rock-salt CaO (Fm-3m), +3% uniaxial strain along [110]; GGA-PBEsol; lowest optical phonon at the zone centre (negative if imaginary) 243.3 cm⁻¹
trigonal Pb2SeTe (P-3m1, trigonal); MACE-MPA-0 (machine-learned potential); lowest optical phonon at the zone centre (negative if imaginary) 23.19 cm⁻¹